DFT results

compound; space group; system; functional; result
Ta4CuNi2; Cmmm; -; HSE06; density of states within about 0.2 eV of the Fermi energy 0.648 states/eV per atom
K3NaN4Cl2; Cm, no. 8; -; AM05; density of states within about 0.2 eV of the Fermi energy 0.546 states/eV per atom
TiMoCo2; Cmmm, no. 65; -; LAK; "density of states within about 0.2 eV of the Fermi energy 1.013 states/eV per atom; average electron speed at the Fermi level 3.422 10⁵ m/s"
PdNiGe; P4/nmm, no. 129; +0.75% (110) biaxial strain; rev-vdW-DF2; density of states within about 0.2 eV of the Fermi energy 0.177 states/eV per atom
Hf2TiN; P63/mmc; -; LDA (VWN); density of states within about 0.2 eV of the Fermi energy 0.949 states/eV per atom
RePt8; I4/mmm, no. 139; -; PBEsol; "density of states within about 0.2 eV of the Fermi energy 1.249 states/eV per atom; shear modulus (VRH average) 94.10 GPa; Hill-averaged Young's modulus 255.4 GPa; C11 413.5 GPa; C12 223.0 GPa; C13 251.9 GPa"
Co3AlNi2; P3m1, no. 156; -; PBEsol; "density of states within about 0.2 eV of the Fermi energy 0.988 states/eV per atom; spin polarization near the Fermi level -39.04 %; shear modulus (VRH average) 95.88 GPa; Hill-averaged Young's modulus 248.6 GPa; C11 326.4 GPa; C12 155.9 GPa"
Ti3Rh2Pt; P4/mmm, no. 123; using the Sc3Rh2Pt cell parameters; PBEsol; "density of states within about 0.2 eV of the Fermi energy 1.590 states/eV per atom; direction-averaged Drude plasma frequency 5.147 eV; intraband plasma energy for polarisation parallel to the basal plane 5.368 eV; intraband plasma energy for polarisation parallel to the c axis 4.673 eV; ρ × λ (directional average) 6.301 10⁻¹⁶ Ω m²; in-plane ρ_0 × λ (⊥ c) 5.790 10⁻¹⁶ Ω m²"
WCo2; Fd-3m, no. 227; -; LDA; "density of states within about 0.2 eV of the Fermi energy 1.614 states/eV per atom; largest on-site spin moment 0.000 Bohr magnetons"
CaAlGa2; Cmcm, no. 63; -; HSE06; density of states within about 0.2 eV of the Fermi energy 0.260 states/eV per atom
CrAu2Pd; P4/mmm, no. 123; -; LDA+SOC; "density of states within about 0.2 eV of the Fermi energy 0.722 states/eV per atom; largest on-site spin moment 3.408 Bohr magnetons; largest single-atom μ_orb (magnitude) 0.023 Bohr magnetons"
NaAu2Cl3; I4/mmm; on the lattice of NaAg2Cl3; r2SCAN+D3(BJ); density of states within about 0.2 eV of the Fermi energy 0.134 states/eV per atom
Sr2Mg2SiGe; P4mm, no. 99; -0.75% uniaxial strain parallel to [110]; SCAN; "density of states within about 0.2 eV of the Fermi energy 0.052 states/eV per atom; strain energy 0.390 meV atom⁻¹; stress along the uniaxial loading direction (positive for tension) -0.653 GPa"
rutile-type iridium oxide; -; -; revTPSS; density of states within about 0.2 eV of the Fermi energy 0.500 states/eV per atom
InGaTe2; P4/mmm; at 6 GPa; MVS; density of states within about 0.2 eV of the Fermi energy 0.381 states/eV per atom
RuAuZnSn; F-43m, no. 216; -; HSE06; "density of states within about 0.2 eV of the Fermi energy 0.613 states/eV per atom; average electron speed at the Fermi level 5.531 10⁵ m/s"